DFT results

At the SevenNet-0 (machine-learned potential) level, Pb3SSe2 (P21/m) shows a volume of 29.1 Å³/atom.
At the HISS level, the (100) surface of ScCoFeGe2 (I-4m2) (3.9 Å film) (remark: doubtful) shows a work function of 4.46 eV.
At the HSE06 level, an oxygen-for-nitrogen substitution (site 1 of 3) in ZrTi7N8 (#65) (1 out of 16) shows a density of states within about 0.4 eV of the Fermi level of 0.329 states/eV per atom.
At the rVV10 level, a tellurium-for-sulfur substitution (site 7 of 7) in W3ReS7Se (#156) (1 out of 21) shows a substitution energy of 1.61 eV.
According to PBEsol, the (101) Ti2Ge surface (#140) (d_slab = 7.8 Å) has a surface energy of 2.06 J/m2.
According to PBEsol, the (100) UPAs surface (#129) (d_slab = 9.5 Å) has a work function of 3.85 eV.
According to r2SCAN, a neutral Ge vacancy (site 2 of 4) in SnSi5C2Ge4 (P3m1) (36-atom cell) has a density of states within about 0.4 eV of the Fermi level of 0.156 states/eV per atom.
According to HSE06, Hf4Bi7Sb (#121) has an energy of mixing from HfSb2 and HfBi2 in the P4/nmm structure of -2.997 meV/atom.